r2SCAN meta-GGA predicts that Ba3Nb2Mo2O12 (Fdd2) has a density of 6.24 g/cm³, a cohesive energy of 6.23 eV/atom and a states at Fermi level of 0.113 per eV per atom.
the learned potential PET-MAD, at its own relaxed structure and not DFT's gives orthorhombic Sc₂SnS₄ (Cmc2₁, no. 36) a volume in a learned potential, at its own relaxed structure of 21.53 Å³ per atom, a formation energy in a learned potential, at its own relaxed structures of -1.685 eV per atom and an energy above rivals in a learned potential, at its own relaxed structures of 26 meV per atom.
r2SCAN meta-GGA gives the (130) face of orthorhombic ZrTi₂O₂ (Cmmm, no. 65) a surface energy of 1.8 J/m2.
r2SCAN meta-GGA predicts that the (001) face of tetragonal NaCa₃Mn₈Si₈ (P4/mmm, no. 123) has a work function of 2.8 eV.
r2SCAN meta-GGA predicts that Ga2Ge7 (Pmna) has a volume of 22 Å³/atom.
r2SCAN meta-GGA predicts that monoclinic Cu₃NbO₄ (P2/c, no. 13) has a density of 5.66 g/cm³, an energy above competing phases of 119 meV/atom and a cohesive energy of 5.12 eV/atom.
r2SCAN+U gives monoclinic Cs₂Cu₃SbF₁₁ (Pm, no. 6) a magnetic moment of 0.0 μB/atom.
r2SCAN meta-GGA predicts that triclinic In₅BiSe (P1̄, no. 2) has a volume of 28 Å³/atom.
RPBE gives tetragonal TiCo₃ (I4/mmm, no. 139) (compare: mixture) a band gap in RPBE of 0.00 eV.
r2SCAN meta-GGA predicts that orthorhombic Ti₃N₂ (Cmc2₁, no. 36) (spin-restricted) has a volume of 11 Å³/atom.
r2SCAN meta-GGA gives the (001) surface of Sc2NiCu (P21/m) (no spin) a surface energy of 1.5 J/m2.
r2SCAN meta-GGA predicts that tetragonal Fe₅Ir₂Ga (P4/mmm, no. 123) has a volume of 13 Å³/atom.
r2SCAN meta-GGA predicts that NdFeC2 (Cc) has a density of 6.98 g/cm³, an energy above competing phases of 5 meV/atom and a states at Fermi level of 0.07 per eV per atom.
r2SCAN+rVV10 gives Ga3SbAs2 (I-4m2) a density of 5.45 g/cm³, an energy above competing phases of 30 meV/atom and a cohesive energy of 3.33 eV/atom.
r2SCAN meta-GGA gives monoclinic Eu₃Dy₂Si₃ (C2/m, no. 12) (remark: 4f moments left out; the magnetic order is undecided) a magnetic moment of 2.8 μB/atom.
r2SCAN+U+rVV10 gives FePdSbO5 (Cc) a volume of 12 Å³/atom.
r2SCAN+rVV10 predicts that SrTi2H6 (P-1) has a volume of 11 Å³/atom.
r2SCAN+U gives cubic MoO₃ (I23, no. 197) a shear modulus of 31.8 GPa and a Young's modulus of 76 GPa.
r2SCAN+rVV10 gives MgBeSe2 (Pna21) a density of 3.75 g/cm³, an energy above competing phases of 48 meV/atom and a cohesive energy of 3.94 eV/atom.
r2SCAN meta-GGA gives orthorhombic MgB₂O₄ (Pccn, no. 56) a bulk modulus of 134 GPa.
r2SCAN meta-GGA predicts that triclinic Ge₃MoN₃ (P1̄, no. 2) has a formation energy of -0.2 eV/atom.
r2SCAN meta-GGA predicts that the (112) face of tetragonal Fe₂B (I4/mcm, no. 140) has a surface energy of 2.6 J/m2.
r2SCAN meta-GGA gives trigonal Ta₂MoN₅ (P321, no. 150) a volume of 12 Å³/atom.
r2SCAN+rVV10 predicts that trigonal LaGa₂P₃ (P3m1, no. 156) (spin-restricted) has a density of 4.55 g/cm³, a cohesive energy of 4.33 eV/atom and a states at Fermi level of 0.161 per eV per atom.